First-principles data

r2SCAN+rVV10 gives a cluster of 5 gold atoms on hydroxylated monoclinic HfO2(-111) with 2.3 terminal OH per nm² and 2.3 bridging OH per nm² (most favorable stacked or standing-up configuration) a min. d(Au–Au), intracluster of 2.56 Å, a shortest distance to a surface O atom of 2.15 Å, a net Bader charge of the cluster of -0.23 e, a net spin magnetisation of the cluster by Hirshfeld partitioning of 0.7 μ_B and an adhesion energy relative to the free cluster frozen in its supported geometry (positive = bound) of 4.14 eV.
r2SCAN+rVV10//rev-vdW-DF2 predicts that MoOCl4* dissociation to MoCl4* + O* on Si/Mo(321) with 5.4 Si atoms/nm² (slab cell with a surface area of 1.11 nm²) (remark: the same calculation in rev-vdW-DF2 missed its lab check on clean surfaces' barriers; the barrier may be too high, as the path starts above the reactants' lowest state; further bonds break past the saddle) has an E_a,app (from the gas-phase reactant) of -4.26 eV.